Simulation summary

GaTaO4 in P21 by r²SCAN+rVV10 => magnetic moment per atom 0.00 μB per atom
Hf2TaFe3Sb3 in Imm2, orthorhombic by PBE => magnetic moment per atom 0.22 μB per atom
LaCuZnP2 in P21/c by PBE => magnetic moment per atom 0.00 μB per atom
BaSbS in P4/nmm, tetragonal by r2SCAN => magnetic moment per atom 0.00 μB per atom
Ba2SrSnN in Cmcm, orthorhombic by r²SCAN+rVV10 (remark: the magnetic order is undecided) => magnetic moment per atom 0.00 μB per atom
Ba2Sr(O2)3 in Immm by HSE06 => magnetic moment per atom 0.00 μB per atom
YHf2SbO8 in P1, triclinic by PBEsol => magnetic moment per atom 0.00 μB per atom
AgRuF7 in C2 by r2SCAN => magnetic moment per atom 0.00 μB per atom
Ni8O9 in P-31m, trigonal by r²SCAN+U (remark: the magnetic order is undecided) => magnetic moment per atom 0.35 μB per atom
Ti2As in I4/mmm by r2SCAN => magnetic moment per atom 0.00 μB per atom
Ti3NbAl2 in P-3m1, trigonal by PBE => magnetic moment per atom 0.00 μB per atom
CaAl2ThO6 in P21/m, monoclinic by HSE06 => magnetic moment per atom 0.00 μB per atom
inverse trirutile Cr2MoO6 by r²SCAN+rVV10 => magnetic moment per atom 0.00 μB per atom
RbAg2AsO4 in I-42m, tetragonal by HSE06 => magnetic moment per atom 0.00 μB per atom
YNiGe3 in Cmmm by r2SCAN => magnetic moment per atom 0.00 μB per atom
MnPO4 in I-4 by r²SCAN+U => magnetic moment per atom 0.00 μB per atom